First-principles data

monoclinic Mg2Sb2Se3SI2 [Cm, monoclinic]; DFT-PBEsol; shear modulus (Hill average): 22.16 GPa; Young's modulus (Hill average): 55.19 GPa; highest zone-centre vibration of the computed cell: 307.1 cm⁻¹; energy of mixing from MgSbSe2I and MgSbS2I in the C2/m structure: -1.981 meV/atom; Poisson's ratio (Hill average): 0.245; longitudinal speed of sound in a polycrystal: 3.562 km/s
NiInGe [F-43m]; DFT-HSE06; density of states within about 0.2 eV of the Fermi level: 0.287 states/eV per atom; mean Fermi velocity: 10.94 10⁵ m/s
tetragonal Mg3Y4Al [P4/mmm, tetragonal]; DFT (LDA); density of states within about 0.2 eV of the Fermi level: 0.920 states/eV per atom
trigonal ordered PbSi0.25Ge0.75 [P3m1, trigonal]; SevenNet-0 (machine-learned potential) (remark: without LO-TO splitting); top optical phonon: 287 cm⁻¹
cubic LiHfPdGa [F-43m, cubic]; SOGGA; energy of formation: -0.63 eV per atom
tetragonal PbGe7 [I-42m, tetragonal]; DFT-PBEsol (remark: without LO-TO splitting); top optical phonon: 271 cm⁻¹
rhombohedral Rb4HgP2 [R-3m, rhombohedral]; evGW0@r²SCAN; calculated band gap: 1.75 eV
orthorhombic TiVSn2O8 [Immm, orthorhombic]; DFT-PBEsol; lowest optical phonon at the zone centre (negative if imaginary): -88.65 cm⁻¹